Simulation summary

We ran r2SCAN+rVV10 on Cs2IBr (R-3m) and found that its in-plane (ab) hole effective mass is 3.9 m0 and its hole effective mass along the c axis is 14 m0.
When SrMn2P2O8 (P-1, #2) is calculated with r2SCAN+U, the effective mass of holes at an angle of 5° to [101] is 26 m0.
We ran r²SCAN on VLiK2O4 (C2/m, #12) and found that its hole band mass in a direction inclined at 19° to [001] is 6.3 m0, its m*_h,b is 21 m0 and its m_h* (19° from a*) is 24 m0.
When Cs5H3I2 (C2/m, #12) is calculated with r2SCAN+rVV10, the m*_h,b is 3.3 m0, the m_h* (10° from a*) is 5.4 m0 and the hole band mass in a direction inclined at 10° to [001] is 44 m0.
When Li4ScCrO6 (C2) is calculated with r2SCAN+U, the m_h* (13° from a*) is 4.6 m0, the m*_h,b is 6.3 m0 and the hole band mass in a direction inclined at 13° to [001] is 15 m0.
We ran r²SCAN on Cd3Rb2O4 (C2/c, #15) and found that its m_h* (2° from a*) is 1.9 m0, its m*_h,b is 3.3 m0 and its hole band mass in a direction inclined at 2° to [001] is 5.5 m0.
We ran r²SCAN on CdCu2GeSe2S2 (Fmm2, #42) and found that its a-axis hole effective mass is 0.63 m0, its hole effective mass along the c axis is 0.97 m0 and its m*_h,b is 1.6 m0.
We ran r2SCAN+rVV10 on SnRbSbTe3 (P2_1/m, #11) and found that its m*_h,b is 0.44 m0, its effective mass of holes at an angle of 20° to [101] is 0.59 m0 and its effective mass of holes at an angle of 6° to [10−1] is 1.6 m0.